{"formula": "orthorhombic perovskite SrOsO3", "xc": "r²SCAN", "saturation magnetization [T]": 0.38, "degree of spin polarisation at the Fermi energy [%]": -90}
{"formula": "ScSiTe3", "sg": "P-31m", "xc": "GW (G0W0@r2SCAN)", "theoretical band gap [eV]": 1.61}
{"formula": "Ti3NbIr2", "sg": "Cmmm", "xc": "r²SCAN", "avg. Bader charge (Ti) [e]": 1.32, "avg. Bader charge (Nb) [e]": -0.27, "avg. Bader charge (Ir) [e]": -1.85}
{"formula": "Sc2Mn3Ir", "sg": "C2/m", "xc": "r²SCAN", "remark": "metallic, and in good metals electrons carry most of the heat", "Pugh's ratio B/G": 1.50, "longitudinal sound velocity [km s⁻¹]": 5.02, "transverse speed of sound [km s⁻¹]": 2.98, "average speed of sound [km s⁻¹]": 3.30, "Θ_D [K]": 388, "minimum lattice thermal conductivity κ_min [W m⁻¹ K⁻¹]": 0.95}
{"formula": "TiPdZn6", "sg": "P4/mmm", "xc": "r²SCAN", "electric field gradient V_zz at Ti [×10²¹ V/m²]": 1.42, "titanium electric field gradient (EFG) asymmetry parameter": 0.00, "Ti NQCC (absolute value) [MHz]": 8.50, "highest nuclear quadrupole resonance frequency of titanium [MHz]": 1.82, "electric field gradient V_zz at Pd [×10²¹ V/m²]": -2.04, "palladium electric field gradient (EFG) asymmetry parameter": 0.00}
{"formula": "YAu4Zn3", "sg": "R-3m", "xc": "r²SCAN", "mean Y Bader volume [Å³]": 15.2, "mean Au Bader volume [Å³]": 22.9, "mean Zn Bader volume [Å³]": 12.4}
{"formula": "Ba2Zr2O5", "sg": "Imma", "xc": "r²SCAN", "shear modulus of elasticity [GPa]": 78.2, "tensile modulus [GPa]": 193, "ν": 0.23, "calculated density [g/cm^3]": 5.96, "bulk modulus [GPa]": 119, "universal elastic anisotropy index": 0.15}
{"formula": "KAuTe", "sg": "Pmma", "xc": "r2SCAN+rVV10", "mean K Bader volume [Å³]": 22.3, "mean Au Bader volume [Å³]": 31.3, "mean Te Bader volume [Å³]": 44.9}